Computed values

formula	space group	method	ΔH_f [eV/atom]
CdZr2Mo	No. 123	RPA@r2SCAN	-0.10